CaPbHfTiO6 (Pm); DFT-LDA (remark: doubtful: it includes the strain energy of another functional's geometry); formation energy: -3.17 eV/atom